Computed values

α-cristobalite SiO2(101) with 4.9 single silanols per nm², etch step (*O)3SiF + HCl(g) + H2O(g) → (*O)2SiClF + *OH + H2O(g) (HCl breaking the Si-O back bond, with H2O as the proton's relay), 1.63 nm² cell
functional: transition-state theory on HSE06-D3(BJ)//r²SCAN+rVV10 with a ωB97M-V cluster correction
remark: r2SCAN+rVV10 missed its lab check on barriers; a higher saddle may lie on the way; a proton is already shared or passed in the adsorbed state; the products lie above the transition state; this method's largest rise lies between other states
log10 of the rate constant of crossing the barrier in s⁻¹ (from the adsorbed state, 25 °C): -17.8
log10 of the rate constant of crossing the barrier in s⁻¹ (from the adsorbed state, 250 °C): -4.2
log10 of the rate constant of crossing the barrier in s⁻¹ (from the adsorbed state, 600 °C): 3.2